## Hf(NH2)Br3* + H* → Hf(NH2)Br2* + HBr* on HfN(100) (Hf/N termination)
r2SCAN+rVV10//rev-vdW-DF2 results
remark: the same calculation in rev-vdW-DF2 missed its lab check; a lower path, on which other bonds change too, may exist; freeing the products takes more than this barrier; a reactant or product has no intact minimum
ΔE‡ from the separately adsorbed reactants: 3.61 eV

## Rh(MeCp)(chd) adsorbed on Rh(100), chd: 1,3-cyclohexadiene
rev-vdW-DF2 results
remark: an adsorbed state has a lower form, perhaps behind a barrier
ZPE change on adsorption: -0.11 eV
Bader charge on the adsorbate (net): 0.12 e
ΔΦ upon adsorption (1 adsorbate per 1.82 nm²): -1.43 eV
ω_max of the adsorbate (harmonic): 3107 cm⁻¹

## clean α-Al2O3(0001) surface, band of the antisymmetric Al-O stretch of O bonded to three Al and Mo (the higher in wavenumber of 2 such; one mode per cell) at the reacting site after the step MoF6 → MoF5* + F*, 1.4 nm² cell
PBEsol results
remark: not checked against measurements; the product may have lower forms
integrated IR absorption intensity per cell, polarised along the surface normal: 3.1 km/mol

## substitutional tantalum on an zirconium site in a-ZrB2, mean over sites
RPBE on r2SCAN geometries results
remark: not checked against measurements; a learned potential made the glass; sites were chosen for an easy hop of the host's atom
E_m into a neighbouring V_Zr: 2.14 eV

## monoclinic ZrO2 (space group P21/c), Tc on Zr's site, net spin 1 μB at charge -4 and 0 μB at charge -5
r2SCAN results
remark: one charge is never the lowest (negative U); such values missed their lab check
reorganization energy in charge state -4, from the optimized geometry of charge state -5: 0.72 eV
Huang–Rhys factor in charge state -4, starting from the geometry of charge state -5: 17
effective vibrational quantum ħΩ at charge -4 along the generalized coordinate Q between charge states -4 and -5: 33 meV
reorganization energy in charge state -5, from the optimized geometry of charge state -4: 0.65 eV
Huang–Rhys factor in charge state -5, starting from the geometry of charge state -4: 15
effective vibrational quantum ħΩ at charge -5 along the generalized coordinate Q between charge states -4 and -5: 32 meV

## polar orthorhombic (Pca21) Hf0.5Zr0.5O2 with Ce on 6.25% of the cation sites, (001) film at +3% biaxial strain, one quasi-random Hf15Zr15Ce2O64 cell, lowest unconstrained path found for polarization reversal in 32 formula units
r2SCAN+rVV10 results
volume per cation site at the transition state: 35.64 Å^3
calculated bandgap energy (at the transition state): 2.30 eV

## pristine (110) face of NiAl, ordered monolayer of the thiol C6HF5S (R-SH → RS* + ½ H2, R = pentafluorophenyl), 3.46 molecules per nm², 2 per cell
rev-vdW-DF2 results
remark: this kind of calculation missed its lab check; such tilts were far too large
avg. tail tilt vs. surface normal: 38.5 °

## SnSSe (S-Sn-Se from the bottom) on ZrSe2 bilayer in AbC AbC stacking, sites lettered from the bottom, anions in capitals, strained to a common lattice
rev-vdW-DF2 results
remark: not checked against measurements; sensitive to the choice of valence shells
interlayer distance between facing atomic planes: 2.872 angstrom

## amorphous mixed oxide of indium, gallium and zinc in the atomic proportions 1:3:6, Zn atom (with a share of the trapped electrons; neighbours O at 1.91, 1.96 and 2.48 Å; nearest metal Ga at 2.51 Å; 1.54 Å from the defect) at an O vacancy holding one H (charge -1; as H on metal; the missing O was bonded to 1 In, 1 Ga and 2 Zn; nearest metals Zn at 1.5 Å, Ga at 1.7 Å, Zn at 2.0 Å, In at 2.6 Å and Ga at 3.5 Å)
r2SCAN ΔSCF results
remark: not checked against measurements; a learned potential made the glass; metals trap two of the electrons, and in HSE06 such forms are almost never as stable as charge +1; without the cell's charged background, about 0.2 eV higher per unit of positive charge
ΔBE(Zn 2p) relative to the Zn mean in the defect-free film: 0.31 eV

## CoSi2 (space group Fm-3m), Pd on Si's site
RPBE on r2SCAN geometries results
remark: not checked against measurements
solution energy of Pd relative to bulk Pd and bulk Si: 1.16 eV

## 6-cation-layer rutile (P42/mnm) TiO2(110) slab in vacuum, 2×1 cell, bare, doped with 1 Y for Ti and 1 interstitial H per 38 Å² cell, dopants in the middle layers
one-shot HSE06 on r2SCAN+rVV10 orbitals and geometries results
remark: not checked against measurements; one-shot gaps come out too wide in this compound; the k-mesh can miss a band edge
depth of the conduction band minimum below the higher of the two surface vacuum levels: 4.69 eV
lower-vacuum-level-side electron affinity: 4.25 eV
calculated bandgap energy (counting any surface states): 3.72 eV

## one-electron reduction of aqueous [Ni(HO2)(H2O2)(O2)(H2O)3] to [Ni(HO2)3(H2O)3]⁻, ligand, in any protonation state: peroxide
ωB97M-V/SMD//B3LYP-D4 with 12 explicit outer waters results
remark: the method's mean absolute error on like measurements is 0.19 V; a ligand is largely a radical, so the oxidation state is only formal
standard reduction potential E° versus the standard hydrogen electrode: 0.61 V